Computed values

When a fluorine atom occupying a nitrogen lattice site (site 4 of 4) in Mo<sub>7</sub>RuN<sub>8</sub> (P3m1) (on 1 of 16 sublattice sites) is calculated with DFT (PBEsol), the density of states within about 0.4 eV of the Fermi level is 0.467 states/eV per atom.
When Sc<sub>7</sub>As<sub>2</sub>Te<sub>2</sub> (Imm2) is calculated with DFT-LDA (remark: doubtful: the average over energy may be far from the value at the Fermi level itself, and can even change the other way), the density of states within about 0.4 eV of the Fermi level is 1.063 states/eV per atom.
When an iron atom occupying a chromium lattice site in Ta<sub>3</sub>Mo<sub>4</sub>Cr (P4/mmm) (on 1 of 4 sublattice sites) is calculated with DFT (PBEsol), the density of states within about 0.4 eV of the Fermi level is 0.614 states/eV per atom, the spin polarisation near the Fermi level is 5.98 %, the net spin moment of the cell is 1.512 μB and the largest spin moment on one atom is 1.819 μB.
We ran r2SCAN meta-GGA on neutral antisite nitrogen on the carbon sublattice in Ti<sub>2</sub>Nb<sub>3</sub>CN<sub>4</sub> (P-6m2) (supercell of 40 atoms) and found that its density of states within about 0.4 eV of the Fermi level is 0.451 states/eV per atom.
When TaMoC<sub>2</sub> (P2) is calculated with HSE06 hybrid DFT, the density of states within about 0.4 eV of the Fermi level is 0.480 states/eV per atom.
When a neutral molybdenum vacancy in HfTiMoCu (P4mm) (supercell of 32 atoms) is calculated with DFT (PBEsol), the density of states within about 0.4 eV of the Fermi level is 0.946 states/eV per atom.
We ran r2SCAN+rVV10 on Ag substituting for Pd in δ-Pd2Al3 (P-3m1) (1 in 18) and found that its density of states within about 0.4 eV of the Fermi level is 0.218 states/eV per atom.
When a lithium atom occupying a magnesium lattice site in Mg<sub>2</sub>Pd<sub>3</sub>Sn<sub>3</sub> (P6<sub>3</sub>/mcm) (on 1 of 8 sublattice sites) is calculated with DFT (PBEsol), the density of states within about 0.4 eV of the Fermi level is 0.341 states/eV per atom.